Compound	Symmetry	Case	Functional	Remark	Result
monoclinic zirconium dioxide	P2_1/c	Hf-on-Zr substitution (Hf_Zr)	DFT-r2SCAN	this charge state isn't settled	net atomic charge of Hf from Bader analysis, defect charge state +2 2.71 e
CH2NHC adsorbed on Si-terminated CoSi2(111)	-	-	r2SCAN+rVV10//rev-vdW-DF2	the same calculation in rev-vdW-DF2 missed its lab check	formation energy relative to CH4(g), NH3(g) and H2(g) 2.91 eV
amorphous indium gallium zinc oxide (In:Ga:Zn = 1:1:4 in atomic ratio) with interstitial hydrogen	-	N = 156 atoms, sample 1, EF − E_CBM = 0, with respect to ½H2	DD-PBE0	a learned potential made the glass; not checked against measurements	minimum formation energy among the sites for charge +1 -0.54 eV; lowest formation energy over sites at charge -1, considering only hydride configurations at -1 0.47 eV; ΔEf of OH adjacent to two trapped electrons at its lowest-energy site (q = -1) -0.34 eV
isolated neutral Cs–W diatomic system	-	for the lowest-energy unrestricted determinant found	scalar-relativistic r2SCAN	-	net number of unpaired spins at a separation of 0.9 Å 1; net number of unpaired spins at a separation of 1 Å 1; net number of unpaired spins at a separation of 1.1 Å 1; net number of unpaired spins at a separation of 1.2 Å 3; net number of unpaired spins at a separation of 1.3 Å 3; net number of unpaired spins at a separation of 1.4 Å 3